Calculated properties

compound; symmetry; theory; V/N [Å³/atom]
FeCo3B2; Fmm2; DFT (PBEsol); 8.5
La3Rh2In2Ga; Amm2; vdW-DF3-opt1; 24.3